Compound	Symmetry	System	Theory	Remark	Result
triclinic As3S2SbSc6	P-1	neutral As vacancy (site 1 of 2), calculated in a cell of 36 atoms	r2SCAN+SOC	-	density of electronic states g(E) within roughly 0.4 eV on either side of the Fermi level 0.383 states/eV per atom
hexagonal AsPdSr	P63/mmc	Co at the Pd position, on 1 of 8 sublattice sites	optB88-vdW	doubtful	density of electronic states g(E) within roughly 0.4 eV on either side of the Fermi level 0.550 states/eV per atom
tetragonal EuFe2Si2	I4/mmm	-	r²SCAN	doubtful: it relaxed to a cell whose proportions differ from the given one's by over 8%	density of electronic states g(E) within roughly 0.4 eV on either side of the Fermi level 1.534 states/eV per atom; spin polarization near EF 61.38 %; maximum spin magnetic moment on a single atom 6.644 Bohr magnetons
tetragonal La2Pt3RhSi4	P-4m2	Ni at the Si position (site 3 of 3), doped with 12.5% nickel	r²SCAN	doubtful: the average over energy may be far from the value at the Fermi level itself, and can even change the other way	density of electronic states g(E) within roughly 0.4 eV on either side of the Fermi level 0.514 states/eV per atom
BaPd6Si4	P-6m2	-	r2SCAN+SOC	-	density of electronic states g(E) within roughly 0.4 eV on either side of the Fermi level 0.385 states/eV per atom
β-Ti3Au	Pm-3n	-	PBEsol+U	-	density of electronic states g(E) within roughly 0.4 eV on either side of the Fermi level 1.073 states/eV per atom
BaPt2Cd4	P42/mnm	-	MS-PBEl	-	density of electronic states g(E) within roughly 0.4 eV on either side of the Fermi level 0.339 states/eV per atom
trigonal Ga2GeRh2	P-3m1	neutral Ge vacancy, calculated in a cell of 30 atoms	r²SCAN	-	density of electronic states g(E) within roughly 0.4 eV on either side of the Fermi level 0.512 states/eV per atom
tetragonal IrO4Ru	I41md	-	WC	-	density of electronic states g(E) within roughly 0.4 eV on either side of the Fermi level 0.491 states/eV per atom
ZrSnS2Se2	C2/m	-	v2-sregTM	-	density of electronic states g(E) within roughly 0.4 eV on either side of the Fermi level 0.206 states/eV per atom
triclinic Bi5Fe2O12	P-1	S at the O position (site 3 of 4), on 1 of 24 sublattice sites	r²SCAN	not the ground state	density of electronic states g(E) within roughly 0.4 eV on either side of the Fermi level 0.146 states/eV per atom; spin polarization near EF -13.95 %; M_tot per cell 11.98 Bohr magnetons; maximum spin magnetic moment on a single atom 3.146 Bohr magnetons
orthorhombic Fe4Mn3	Fmm2	-	WC	-	density of electronic states g(E) within roughly 0.4 eV on either side of the Fermi level 1.258 states/eV per atom; spin polarization near EF 43.68 %; maximum spin magnetic moment on a single atom 2.241 Bohr magnetons
inverse Heusler CoFe2Ge	-	Cd at the Ge position, on 1 of 8 sublattice sites	r2SCAN-L	-	density of electronic states g(E) within roughly 0.4 eV on either side of the Fermi level 0.629 states/eV per atom; spin polarization near EF -9.85 %; M_tot per cell 41.79 Bohr magnetons; maximum spin magnetic moment on a single atom 2.664 Bohr magnetons
monoclinic Co3H2K2O10V2	C2/m	-	r²SCAN	-	density of electronic states g(E) within roughly 0.4 eV on either side of the Fermi level 0.017 states/eV per atom; maximum spin magnetic moment on a single atom 2.625 Bohr magnetons
rhombohedral Au4Ba3	R-3	neutral Au vacancy (site 3 of 3), calculated in a cell of 28 atoms	PBEsol	-	density of electronic states g(E) within roughly 0.4 eV on either side of the Fermi level 0.567 states/eV per atom
hexagonal CePd2Zn3	P6/mmm	-	r²SCAN	-	density of electronic states g(E) within roughly 0.4 eV on either side of the Fermi level 1.068 states/eV per atom; spin polarization near EF 48.86 %; maximum spin magnetic moment on a single atom 0.888 Bohr magnetons